Computed values

AM05 predicts that a (001) slab of Pd₈PtSn₂ (about 12 Å thick (on the ordered crystal's own axes), with Cu for the outermost Pd) (remark: doubtful) has a density of states N(E) averaged over approximately EF ± 0.2 eV of 0.597 states/eV per atom.
DFT-HSE06 predicts that the (11-20) surface of Ti4AuInC2 (P-6m2) (7.7 Å film) has a density of states N(E) averaged over approximately EF ± 0.2 eV of 0.466 states/eV per atom.
DFT-r2SCAN predicts that Cd substituting for Zn in MnZnTi2O6 (R3) (1 in 4) has an a-axis length of 5.124 angstrom, a lattice parameter c of 14.15 angstrom, a mean dopant–neighbour distance over the 6 closest atoms of 2.265 angstrom and a volume change per atom of 1.862 %.
DFT-r2SCAN predicts that BaPbVO4 (Cmcm) has a net magnetic moment μ of 0.1 μ_B/atom.
HSE06+D3(BJ) predicts that As substituting for Te in 1T-HfTe2 (P-3m1) (1 in 18) has a ΔE_sub of 0.9 eV.
TASK predicts that the hexagonal PtRh₃ (0001) surface (P6₃/mmc) (8.8 Å film) has a density of states N(E) averaged over approximately EF ± 0.2 eV of 1.960 states/eV per atom.
DFT (LDA) gives a Se_Mo⁰ center (site 3 of 4) in a sheet of Mo₄S₈Se₂Ti (30-atom cell, from the pure elements) (remark: doubtful: it includes the strain energy of another functional's geometry) an energy of formation of 5.5 eV.
SevenNet-0 (machine-learned potential) gives monoclinic AgCuS₂SiTe₂Zn (C2) a K0 of 49 GPa.
DFT-PBEsol gives the tetragonal AuC₂Na (110) surface (P4/mmm) (13.1 Å film) an electron affinity of 4.2 eV.
MACE-MPA-0 (machine-learned potential) gives the tetragonal AlAu₃Mn₂ (110) surface (P4mm) (9.5 Å film) a surface energy σ of 0.8 J m⁻².
GAM predicts that tetragonal FeZn₃ (I4/mmm) has a net magnetic moment μ of 0.5 μ_B/atom.
MS1 predicts that a two-dimensional structure of orthorhombic TiCl₂ (titanium dichloride) (Fmm2) (1 layer) has an ionization potential (IP) of 4.2 eV.